{"compound": "Au2Rh3Ca8", "space_group": "Cmmm, #65", "method": "r²SCAN", "Rh 4d electron count per atom (filled states)": 9.1, "occupied Rh 4d band center relative to the Fermi level [eV]": -1.59, "Au 5d electron count per atom (filled states)": 9.9, "occupied Au 5d band center relative to the Fermi level [eV]": -4.89}
{"compound": "ZnNiTiO9P2", "space_group": "Pnma, #62", "method": "r2SCAN+U", "net spin moment [Bohr magnetons per atom]": 0.1}
{"compound": "Re4ThSi2", "space_group": "Pnnm, #58", "method": "r²SCAN", "interband imaginary permittivity ε″ at 0.5 eV": 29, "interband imaginary permittivity ε″ at 0.75 eV": 23, "interband imaginary permittivity ε″ at 1 eV": 22, "interband imaginary permittivity ε″ at 1.25 eV": 23, "interband imaginary permittivity ε″ at 1.5 eV": 22, "interband imaginary permittivity ε″ at 2 eV": 20}
{"compound": "Ca4CrN4", "space_group": "P-1", "method": "r²SCAN", "mean atomic volume [Å³ per atom]": 15}